With Boltzmann equation in PET-MAD, on a structure that the potential relaxed and DFT didn't, we obtain for Ag1 Au1 Cs2 O2 in Fmmm, orthorhombic (temperature: 300) a mean lattice thermal conductivity at 300 K by the Boltzmann equation in a learned potential of 1.12 W/(m K), a lattice thermal conductivity in its best direction at 300 K by the Boltzmann equation in a learned potential of 1.38 W/(m K), a lattice thermal conductivity in its worst direction at 300 K by the Boltzmann equation in a learned potential of 0.98 W/(m K), a ratio of the best direction's lattice thermal conductivity to the worst's at 300 K by the Boltzmann equation in a learned potential of 1.40, a mean lattice thermal conductivity with one isotope of each element at 300 K by the Boltzmann equation in a learned potential of 1.13 W/(m K) and a mean width of the phonons, as a share of their frequency, at 300 K by the Boltzmann equation in a learned potential of 3.2 %.
Calculations on LaZnAsO in R-3m (temperature: 300) with Boltzmann equation in PET-MAD (on a structure that the potential relaxed and DFT didn't) yield a mean lattice thermal conductivity at 300 K by the Boltzmann equation in a learned potential of 5.80 W/(m K), a lattice thermal conductivity in its best direction at 300 K by the Boltzmann equation in a learned potential of 6.90 W/(m K), a lattice thermal conductivity in its worst direction at 300 K by the Boltzmann equation in a learned potential of 3.70 W/(m K), a ratio of the best direction's lattice thermal conductivity to the worst's at 300 K by the Boltzmann equation in a learned potential of 1.88, a mean lattice thermal conductivity with one isotope of each element at 300 K by the Boltzmann equation in a learned potential of 5.90 W/(m K) and a mean width of the phonons, as a share of their frequency, at 300 K by the Boltzmann equation in a learned potential of 2.3 %.
Calculations on marcasite-type RuTe<sub>2</sub> (temperature: 300) with Boltzmann equation in PET-OMAD (on a structure that the potential relaxed and DFT didn't) yield a mean lattice thermal conductivity at 300 K by the Boltzmann equation in a learned potential of 19.90 W/(m K), a lattice thermal conductivity in its best direction at 300 K by the Boltzmann equation in a learned potential of 22.30 W/(m K), a lattice thermal conductivity in its worst direction at 300 K by the Boltzmann equation in a learned potential of 18.6 W/(m K), a ratio of the best direction's lattice thermal conductivity to the worst's at 300 K by the Boltzmann equation in a learned potential of 1.20, a mean lattice thermal conductivity with one isotope of each element at 300 K by the Boltzmann equation in a learned potential of 21.60 W/(m K) and a mean width of the phonons, as a share of their frequency, at 300 K by the Boltzmann equation in a learned potential of 0.3 %.
Calculations on O4 Sr1 U1 in Cmmm, orthorhombic (temperature: 300) with Boltzmann equation in PET-OMat, on a structure that the potential relaxed and DFT didn't yield a mean lattice thermal conductivity at 300 K by the Boltzmann equation in a learned potential of 8.47 W/(m K), a lattice thermal conductivity in its best direction at 300 K by the Boltzmann equation in a learned potential of 14.31 W/(m K), a lattice thermal conductivity in its worst direction at 300 K by the Boltzmann equation in a learned potential of 4.33 W/(m K), a ratio of the best direction's lattice thermal conductivity to the worst's at 300 K by the Boltzmann equation in a learned potential of 3.30, a mean lattice thermal conductivity with one isotope of each element at 300 K by the Boltzmann equation in a learned potential of 8.48 W/(m K) and a mean width of the phonons, as a share of their frequency, at 300 K by the Boltzmann equation in a learned potential of 2.5 %.
With Boltzmann equation in PET-MAD, on a structure that the potential relaxed and DFT didn't, we obtain for N2 O1 Si2 in Pbcn, orthorhombic (temperature: 300) a mean lattice thermal conductivity at 300 K by the Boltzmann equation in a learned potential of 61.83 W/(m K), a lattice thermal conductivity in its best direction at 300 K by the Boltzmann equation in a learned potential of 73.19 W/(m K), a lattice thermal conductivity in its worst direction at 300 K by the Boltzmann equation in a learned potential of 40.12 W/(m K), a ratio of the best direction's lattice thermal conductivity to the worst's at 300 K by the Boltzmann equation in a learned potential of 1.82, a mean lattice thermal conductivity with one isotope of each element at 300 K by the Boltzmann equation in a learned potential of 62.62 W/(m K) and a mean width of the phonons, as a share of their frequency, at 300 K by the Boltzmann equation in a learned potential of 0.4 %.
Calculations on O5 V2 in P4/n, tetragonal (temperature: 300) with Boltzmann equation in PET-MAD, on a structure that the potential relaxed and DFT didn't yield a mean lattice thermal conductivity at 300 K by the Boltzmann equation in a learned potential of 3.77 W/(m K), a lattice thermal conductivity in its best direction at 300 K by the Boltzmann equation in a learned potential of 4.97 W/(m K), a lattice thermal conductivity in its worst direction at 300 K by the Boltzmann equation in a learned potential of 1.36 W/(m K), a ratio of the best direction's lattice thermal conductivity to the worst's at 300 K by the Boltzmann equation in a learned potential of 3.66, a mean lattice thermal conductivity with one isotope of each element at 300 K by the Boltzmann equation in a learned potential of 3.77 W/(m K) and a mean width of the phonons, as a share of their frequency, at 300 K by the Boltzmann equation in a learned potential of 4.0 %. In experiments on O5 V2 (Pmmn), the thermal conductivity is 4.4 W/(m K) (298 K).
Calculations on Ca1 F4 Pd1 in I4<sub>1</sub>/a, tetragonal (temperature: 300) with Boltzmann equation in PET-MAD (on a structure that the potential relaxed and DFT didn't) yield a mean lattice thermal conductivity at 300 K by the Boltzmann equation in a learned potential of 2.30 W/(m K), a lattice thermal conductivity in its best direction at 300 K by the Boltzmann equation in a learned potential of 2.90 W/(m K), a lattice thermal conductivity in its worst direction at 300 K by the Boltzmann equation in a learned potential of 1.30 W/(m K), a ratio of the best direction's lattice thermal conductivity to the worst's at 300 K by the Boltzmann equation in a learned potential of 2.29, a mean lattice thermal conductivity with one isotope of each element at 300 K by the Boltzmann equation in a learned potential of 2.30 W/(m K) and a mean width of the phonons, as a share of their frequency, at 300 K by the Boltzmann equation in a learned potential of 6.7 %.
Calculations on Al1 Mg1 O4 Rh1 in Imma, orthorhombic (temperature: 300) with Boltzmann equation in PET-MAD, on a structure that the potential relaxed and DFT didn't yield a mean lattice thermal conductivity at 300 K by the Boltzmann equation in a learned potential of 36.59 W/(m K), a lattice thermal conductivity in its best direction at 300 K by the Boltzmann equation in a learned potential of 39.04 W/(m K), a lattice thermal conductivity in its worst direction at 300 K by the Boltzmann equation in a learned potential of 32.4 W/(m K), a ratio of the best direction's lattice thermal conductivity to the worst's at 300 K by the Boltzmann equation in a learned potential of 1.21, a mean lattice thermal conductivity with one isotope of each element at 300 K by the Boltzmann equation in a learned potential of 36.97 W/(m K) and a mean width of the phonons, as a share of their frequency, at 300 K by the Boltzmann equation in a learned potential of 0.6 %.
With Boltzmann equation in PET-MAD, on a structure that the potential relaxed and DFT didn't, we obtain for CsSbO2 in C2/c (temperature: 300) a mean lattice thermal conductivity at 300 K by the Boltzmann equation in a learned potential of 1.48 W/(m K), a lattice thermal conductivity in its best direction at 300 K by the Boltzmann equation in a learned potential of 2.63 W/(m K), a lattice thermal conductivity in its worst direction at 300 K by the Boltzmann equation in a learned potential of 0.64 W/(m K), a ratio of the best direction's lattice thermal conductivity to the worst's at 300 K by the Boltzmann equation in a learned potential of 4.12, a mean lattice thermal conductivity with one isotope of each element at 300 K by the Boltzmann equation in a learned potential of 1.48 W/(m K) and a mean width of the phonons, as a share of their frequency, at 300 K by the Boltzmann equation in a learned potential of 3.8 %.
Calculations on ordered LaOBr<sub>0.5</sub>Cl<sub>0.5</sub> in P4mm, tetragonal (temperature: 300) with Boltzmann equation in PET-MAD, on a structure that the potential relaxed and DFT didn't yield a mean lattice thermal conductivity at 300 K by the Boltzmann equation in a learned potential of 4.89 W/(m K), a lattice thermal conductivity in its best direction at 300 K by the Boltzmann equation in a learned potential of 6.65 W/(m K), a lattice thermal conductivity in its worst direction at 300 K by the Boltzmann equation in a learned potential of 1.36 W/(m K), a ratio of the best direction's lattice thermal conductivity to the worst's at 300 K by the Boltzmann equation in a learned potential of 4.87, a mean lattice thermal conductivity with one isotope of each element at 300 K by the Boltzmann equation in a learned potential of 4.92 W/(m K) and a mean width of the phonons, as a share of their frequency, at 300 K by the Boltzmann equation in a learned potential of 1.7 %.
With Boltzmann equation in PET-MAD, on a structure that the potential relaxed and DFT didn't, we obtain for Ge1 In7 Ir1 O8 in F-43m, cubic (temperature: 300) a mean lattice thermal conductivity at 300 K by the Boltzmann equation in a learned potential of 6.77 W/(m K), a lattice thermal conductivity in its best direction at 300 K by the Boltzmann equation in a learned potential of 6.77 W/(m K), a lattice thermal conductivity in its worst direction at 300 K by the Boltzmann equation in a learned potential of 6.77 W/(m K), a ratio of the best direction's lattice thermal conductivity to the worst's at 300 K by the Boltzmann equation in a learned potential of 1.00, a mean lattice thermal conductivity with one isotope of each element at 300 K by the Boltzmann equation in a learned potential of 6.78 W/(m K) and a mean width of the phonons, as a share of their frequency, at 300 K by the Boltzmann equation in a learned potential of 2.9 %.
With Boltzmann equation in PET-MAD, on a structure that the potential relaxed and DFT didn't, we obtain for Hg2CdTe2Br2 in I212121 (temperature: 300) a mean lattice thermal conductivity at 300 K by the Boltzmann equation in a learned potential of 0.28 W/(m K), a lattice thermal conductivity in its best direction at 300 K by the Boltzmann equation in a learned potential of 0.30 W/(m K), a lattice thermal conductivity in its worst direction at 300 K by the Boltzmann equation in a learned potential of 0.24 W/(m K), a ratio of the best direction's lattice thermal conductivity to the worst's at 300 K by the Boltzmann equation in a learned potential of 1.28, a mean lattice thermal conductivity with one isotope of each element at 300 K by the Boltzmann equation in a learned potential of 0.28 W/(m K) and a mean width of the phonons, as a share of their frequency, at 300 K by the Boltzmann equation in a learned potential of 6.4 %.
Calculations on Mo1 O4 Ra1 in I4<sub>1</sub>/a, tetragonal (temperature: 300) with Boltzmann equation in PET-MAD, on a structure that the potential relaxed and DFT didn't yield a mean lattice thermal conductivity at 300 K by the Boltzmann equation in a learned potential of 1.15 W/(m K), a lattice thermal conductivity in its best direction at 300 K by the Boltzmann equation in a learned potential of 1.24 W/(m K), a lattice thermal conductivity in its worst direction at 300 K by the Boltzmann equation in a learned potential of 0.98 W/(m K), a ratio of the best direction's lattice thermal conductivity to the worst's at 300 K by the Boltzmann equation in a learned potential of 1.26, a mean lattice thermal conductivity with one isotope of each element at 300 K by the Boltzmann equation in a learned potential of 1.16 W/(m K) and a mean width of the phonons, as a share of their frequency, at 300 K by the Boltzmann equation in a learned potential of 5.4 %.
With Boltzmann equation in PET-OMat, on a structure that the potential relaxed and DFT didn't, we obtain for In3 Lu1 Nd2 O9 in P6<sub>3</sub>cm, hexagonal (temperature: 300) a mean lattice thermal conductivity at 300 K by the Boltzmann equation in a learned potential of 8.08 W/(m K), a lattice thermal conductivity in its best direction at 300 K by the Boltzmann equation in a learned potential of 9.45 W/(m K), a lattice thermal conductivity in its worst direction at 300 K by the Boltzmann equation in a learned potential of 7.39 W/(m K), a ratio of the best direction's lattice thermal conductivity to the worst's at 300 K by the Boltzmann equation in a learned potential of 1.28, a mean lattice thermal conductivity with one isotope of each element at 300 K by the Boltzmann equation in a learned potential of 8.24 W/(m K) and a mean width of the phonons, as a share of their frequency, at 300 K by the Boltzmann equation in a learned potential of 2.3 %.
With Boltzmann equation in PET-MAD, on a structure that the potential relaxed and DFT didn't, we obtain for Ca1 Cl3 Li1 in C2/c, monoclinic (temperature: 300) a mean lattice thermal conductivity at 300 K by the Boltzmann equation in a learned potential of 0.99 W/(m K), a lattice thermal conductivity in its best direction at 300 K by the Boltzmann equation in a learned potential of 1.35 W/(m K), a lattice thermal conductivity in its worst direction at 300 K by the Boltzmann equation in a learned potential of 0.70 W/(m K), a ratio of the best direction's lattice thermal conductivity to the worst's at 300 K by the Boltzmann equation in a learned potential of 1.93, a mean lattice thermal conductivity with one isotope of each element at 300 K by the Boltzmann equation in a learned potential of 1.00 W/(m K) and a mean width of the phonons, as a share of their frequency, at 300 K by the Boltzmann equation in a learned potential of 5.2 %.
With Boltzmann equation in PET-MAD (on a structure that the potential relaxed and DFT didn't), we obtain for Pt1 Si1 Ti1 in F-43m, cubic (temperature: 300) a mean lattice thermal conductivity at 300 K by the Boltzmann equation in a learned potential of 38.70 W/(m K), a lattice thermal conductivity in its best direction at 300 K by the Boltzmann equation in a learned potential of 38.70 W/(m K), a lattice thermal conductivity in its worst direction at 300 K by the Boltzmann equation in a learned potential of 38.7 W/(m K), a ratio of the best direction's lattice thermal conductivity to the worst's at 300 K by the Boltzmann equation in a learned potential of 1.00, a mean lattice thermal conductivity with one isotope of each element at 300 K by the Boltzmann equation in a learned potential of 40.10 W/(m K) and a mean width of the phonons, as a share of their frequency, at 300 K by the Boltzmann equation in a learned potential of 0.4 %.
With Boltzmann equation in PET-MAD, on a structure that the potential relaxed and DFT didn't, we obtain for Ba3 Se7 Si1 Zr1 in P6<sub>3</sub>, hexagonal (temperature: 300) a mean lattice thermal conductivity at 300 K by the Boltzmann equation in a learned potential of 0.68 W/(m K), a lattice thermal conductivity in its best direction at 300 K by the Boltzmann equation in a learned potential of 1.01 W/(m K), a lattice thermal conductivity in its worst direction at 300 K by the Boltzmann equation in a learned potential of 0.51 W/(m K), a ratio of the best direction's lattice thermal conductivity to the worst's at 300 K by the Boltzmann equation in a learned potential of 1.98, a mean lattice thermal conductivity with one isotope of each element at 300 K by the Boltzmann equation in a learned potential of 0.70 W/(m K) and a mean width of the phonons, as a share of their frequency, at 300 K by the Boltzmann equation in a learned potential of 4.5 %.
Calculations on Ba1 O2 Pd1 in Cmcm, orthorhombic (temperature: 300) with Boltzmann equation in PET-MAD, on a structure that the potential relaxed and DFT didn't yield a mean lattice thermal conductivity at 300 K by the Boltzmann equation in a learned potential of 6.07 W/(m K), a lattice thermal conductivity in its best direction at 300 K by the Boltzmann equation in a learned potential of 10.04 W/(m K), a lattice thermal conductivity in its worst direction at 300 K by the Boltzmann equation in a learned potential of 3.54 W/(m K), a ratio of the best direction's lattice thermal conductivity to the worst's at 300 K by the Boltzmann equation in a learned potential of 2.84, a mean lattice thermal conductivity with one isotope of each element at 300 K by the Boltzmann equation in a learned potential of 6.22 W/(m K) and a mean width of the phonons, as a share of their frequency, at 300 K by the Boltzmann equation in a learned potential of 2.3 %.
With Boltzmann equation in PET-MAD, on a structure that the potential relaxed and DFT didn't, we obtain for Cs1 Sb2 Zn1 in P2<sub>1</sub>/c, monoclinic (temperature: 300) a mean lattice thermal conductivity at 300 K by the Boltzmann equation in a learned potential of 0.38 W/(m K), a lattice thermal conductivity in its best direction at 300 K by the Boltzmann equation in a learned potential of 0.49 W/(m K), a lattice thermal conductivity in its worst direction at 300 K by the Boltzmann equation in a learned potential of 0.20 W/(m K), a ratio of the best direction's lattice thermal conductivity to the worst's at 300 K by the Boltzmann equation in a learned potential of 2.41, a mean lattice thermal conductivity with one isotope of each element at 300 K by the Boltzmann equation in a learned potential of 0.38 W/(m K) and a mean width of the phonons, as a share of their frequency, at 300 K by the Boltzmann equation in a learned potential of 4.6 %.
With Boltzmann equation in PET-OMAD (on a structure that the potential relaxed and DFT didn't), we obtain for SrBePF in P4/nmm (temperature: 300) a mean lattice thermal conductivity at 300 K by the Boltzmann equation in a learned potential of 8.90 W/(m K), a lattice thermal conductivity in its best direction at 300 K by the Boltzmann equation in a learned potential of 11.10 W/(m K), a lattice thermal conductivity in its worst direction at 300 K by the Boltzmann equation in a learned potential of 4.60 W/(m K), a ratio of the best direction's lattice thermal conductivity to the worst's at 300 K by the Boltzmann equation in a learned potential of 2.43, a mean lattice thermal conductivity with one isotope of each element at 300 K by the Boltzmann equation in a learned potential of 9.00 W/(m K) and a mean width of the phonons, as a share of their frequency, at 300 K by the Boltzmann equation in a learned potential of 1.4 %.
Calculations on CaHgSn2O6 in Pmc21 (temperature: 300) with Boltzmann equation in PET-MAD, on a structure that the potential relaxed and DFT didn't yield a mean lattice thermal conductivity at 300 K by the Boltzmann equation in a learned potential of 2.96 W/(m K), a lattice thermal conductivity in its best direction at 300 K by the Boltzmann equation in a learned potential of 3.28 W/(m K), a lattice thermal conductivity in its worst direction at 300 K by the Boltzmann equation in a learned potential of 2.72 W/(m K), a ratio of the best direction's lattice thermal conductivity to the worst's at 300 K by the Boltzmann equation in a learned potential of 1.21, a mean lattice thermal conductivity with one isotope of each element at 300 K by the Boltzmann equation in a learned potential of 2.98 W/(m K) and a mean width of the phonons, as a share of their frequency, at 300 K by the Boltzmann equation in a learned potential of 2.3 %.
Calculations on K1 Lu1 O2 in R-3m, rhombohedral (temperature: 300) with Boltzmann equation in PET-MAD, on a structure that the potential relaxed and DFT didn't yield a mean lattice thermal conductivity at 300 K by the Boltzmann equation in a learned potential of 9.38 W/(m K), a lattice thermal conductivity in its best direction at 300 K by the Boltzmann equation in a learned potential of 11.89 W/(m K), a lattice thermal conductivity in its worst direction at 300 K by the Boltzmann equation in a learned potential of 4.36 W/(m K), a ratio of the best direction's lattice thermal conductivity to the worst's at 300 K by the Boltzmann equation in a learned potential of 2.73, a mean lattice thermal conductivity with one isotope of each element at 300 K by the Boltzmann equation in a learned potential of 9.42 W/(m K) and a mean width of the phonons, as a share of their frequency, at 300 K by the Boltzmann equation in a learned potential of 2.2 %.
With Boltzmann equation in PET-MAD, on a structure that the potential relaxed and DFT didn't, we obtain for CaMg2As2 in P-3m1 (temperature: 300, grain: 50) a mean lattice thermal conductivity at 300 K by the Boltzmann equation in a learned potential of 6.61 W/(m K), a lattice thermal conductivity in its best direction at 300 K by the Boltzmann equation in a learned potential of 7.17 W/(m K), a lattice thermal conductivity in its worst direction at 300 K by the Boltzmann equation in a learned potential of 5.49 W/(m K), a ratio of the best direction's lattice thermal conductivity to the worst's at 300 K by the Boltzmann equation in a learned potential of 1.31, a mean lattice thermal conductivity with one isotope of each element at 300 K by the Boltzmann equation in a learned potential of 6.70 W/(m K) and a mean width of the phonons, as a share of their frequency, at 300 K by the Boltzmann equation in a learned potential of 1.1 %.
With Boltzmann equation in PET-MAD, on a structure that the potential relaxed and DFT didn't, we obtain for Na₂Nb₂TeS₃ in Pm (temperature: 300) a mean lattice thermal conductivity at 300 K by the Boltzmann equation in a learned potential of 5.20 W/(m K), a lattice thermal conductivity in its best direction at 300 K by the Boltzmann equation in a learned potential of 8.27 W/(m K), a lattice thermal conductivity in its worst direction at 300 K by the Boltzmann equation in a learned potential of 1.55 W/(m K), a ratio of the best direction's lattice thermal conductivity to the worst's at 300 K by the Boltzmann equation in a learned potential of 5.34, a mean lattice thermal conductivity with one isotope of each element at 300 K by the Boltzmann equation in a learned potential of 5.25 W/(m K) and a mean width of the phonons, as a share of their frequency, at 300 K by the Boltzmann equation in a learned potential of 1.4 %.
Calculations on As1 Ru1 V1 in F-43m, cubic (temperature: 300) with Boltzmann equation in PET-OMat, on a structure that the potential relaxed and DFT didn't yield a mean lattice thermal conductivity at 300 K by the Boltzmann equation in a learned potential of 20.46 W/(m K), a lattice thermal conductivity in its best direction at 300 K by the Boltzmann equation in a learned potential of 20.46 W/(m K), a lattice thermal conductivity in its worst direction at 300 K by the Boltzmann equation in a learned potential of 20.46 W/(m K), a ratio of the best direction's lattice thermal conductivity to the worst's at 300 K by the Boltzmann equation in a learned potential of 1.00, a mean lattice thermal conductivity with one isotope of each element at 300 K by the Boltzmann equation in a learned potential of 20.91 W/(m K) and a mean width of the phonons, as a share of their frequency, at 300 K by the Boltzmann equation in a learned potential of 0.4 %.
With Boltzmann equation in PET-MAD, on a structure that the potential relaxed and DFT didn't, we obtain for Os3 Sb2 Ti2 in R3m, rhombohedral (temperature: 300) a mean lattice thermal conductivity at 300 K by the Boltzmann equation in a learned potential of 9.82 W/(m K), a lattice thermal conductivity in its best direction at 300 K by the Boltzmann equation in a learned potential of 10.80 W/(m K), a lattice thermal conductivity in its worst direction at 300 K by the Boltzmann equation in a learned potential of 7.86 W/(m K), a ratio of the best direction's lattice thermal conductivity to the worst's at 300 K by the Boltzmann equation in a learned potential of 1.37, a mean lattice thermal conductivity with one isotope of each element at 300 K by the Boltzmann equation in a learned potential of 9.94 W/(m K) and a mean width of the phonons, as a share of their frequency, at 300 K by the Boltzmann equation in a learned potential of 0.6 %.
With Boltzmann equation in PET-MAD, on a structure that the potential relaxed and DFT didn't, we obtain for Cd2GeO4 in Fddd (temperature: 300) a mean lattice thermal conductivity at 300 K by the Boltzmann equation in a learned potential of 3.46 W/(m K), a mean lattice thermal conductivity with one isotope of each element at 300 K by the Boltzmann equation in a learned potential of 3.48 W/(m K), a mean width of the phonons, as a share of their frequency, at 300 K by the Boltzmann equation in a learned potential of 4.0 %, a share of the lattice thermal conductivity that is tunnelling between modes at 300 K by the Boltzmann equation in a learned potential of 12 %, a share of the heat-carrying phonons' scattering that is by four-phonon collisions at 300 K by the Boltzmann equation in a learned potential of 9 % and a free path beyond which half of the heat is carried at 300 K by the Boltzmann equation in a learned potential of 27.1 nm.
Calculations on Na2Ta2TeS3 in P3m1 (temperature: 300) with Boltzmann equation in PET-MAD, on a structure that the potential relaxed and DFT didn't yield a mean lattice thermal conductivity at 300 K by the Boltzmann equation in a learned potential of 8.06 W/(m K), a lattice thermal conductivity in its best direction at 300 K by the Boltzmann equation in a learned potential of 11.39 W/(m K), a lattice thermal conductivity in its worst direction at 300 K by the Boltzmann equation in a learned potential of 1.41 W/(m K), a ratio of the best direction's lattice thermal conductivity to the worst's at 300 K by the Boltzmann equation in a learned potential of 8.08, a mean lattice thermal conductivity with one isotope of each element at 300 K by the Boltzmann equation in a learned potential of 8.13 W/(m K) and a mean width of the phonons, as a share of their frequency, at 300 K by the Boltzmann equation in a learned potential of 1.3 %.
Calculations on Mg1 N2 W1 in P6<sub>3</sub>/mmc, hexagonal (temperature: 300) with Boltzmann equation in PET-MAD, on a structure that the potential relaxed and DFT didn't yield a mean lattice thermal conductivity at 300 K by the Boltzmann equation in a learned potential of 66.15 W/(m K), a lattice thermal conductivity in its best direction at 300 K by the Boltzmann equation in a learned potential of 83.70 W/(m K), a lattice thermal conductivity in its worst direction at 300 K by the Boltzmann equation in a learned potential of 31.06 W/(m K), a ratio of the best direction's lattice thermal conductivity to the worst's at 300 K by the Boltzmann equation in a learned potential of 2.69, a mean lattice thermal conductivity with one isotope of each element at 300 K by the Boltzmann equation in a learned potential of 75.41 W/(m K) and a mean width of the phonons, as a share of their frequency, at 300 K by the Boltzmann equation in a learned potential of 0.4 %.
Calculations on Na2HgHfO4 in P2/c (temperature: 300) with Boltzmann equation in PET-MAD, on a structure that the potential relaxed and DFT didn't yield a mean lattice thermal conductivity at 300 K by the Boltzmann equation in a learned potential of 2.51 W/(m K), a lattice thermal conductivity in its best direction at 300 K by the Boltzmann equation in a learned potential of 4.00 W/(m K), a lattice thermal conductivity in its worst direction at 300 K by the Boltzmann equation in a learned potential of 1.47 W/(m K), a ratio of the best direction's lattice thermal conductivity to the worst's at 300 K by the Boltzmann equation in a learned potential of 2.73, a mean lattice thermal conductivity with one isotope of each element at 300 K by the Boltzmann equation in a learned potential of 2.52 W/(m K) and a mean width of the phonons, as a share of their frequency, at 300 K by the Boltzmann equation in a learned potential of 3.1 %.
With Boltzmann equation in PET-MAD, on a structure that the potential relaxed and DFT didn't, we obtain for F2 O3 Pd2 in C2/m, monoclinic (temperature: 300) a mean lattice thermal conductivity at 300 K by the Boltzmann equation in a learned potential of 20.44 W/(m K), a lattice thermal conductivity in its best direction at 300 K by the Boltzmann equation in a learned potential of 47.06 W/(m K), a lattice thermal conductivity in its worst direction at 300 K by the Boltzmann equation in a learned potential of 5.18 W/(m K), a ratio of the best direction's lattice thermal conductivity to the worst's at 300 K by the Boltzmann equation in a learned potential of 9.09, a mean lattice thermal conductivity with one isotope of each element at 300 K by the Boltzmann equation in a learned potential of 21.44 W/(m K) and a mean width of the phonons, as a share of their frequency, at 300 K by the Boltzmann equation in a learned potential of 0.7 %.
Calculations on O5 Se1 U1 in P2<sub>1</sub>/m, monoclinic (temperature: 300) with Boltzmann equation in PET-OMat, on a structure that the potential relaxed and DFT didn't yield a mean lattice thermal conductivity at 300 K by the Boltzmann equation in a learned potential of 1.52 W/(m K), a lattice thermal conductivity in its best direction at 300 K by the Boltzmann equation in a learned potential of 2.67 W/(m K), a mean lattice thermal conductivity with one isotope of each element at 300 K by the Boltzmann equation in a learned potential of 1.53 W/(m K), a mean width of the phonons, as a share of their frequency, at 300 K by the Boltzmann equation in a learned potential of 6.1 %, a share of the lattice thermal conductivity that is tunnelling between modes at 300 K by the Boltzmann equation in a learned potential of 16 % and a share of the heat-carrying phonons' scattering that is by four-phonon collisions at 300 K by the Boltzmann equation in a learned potential of 20 %.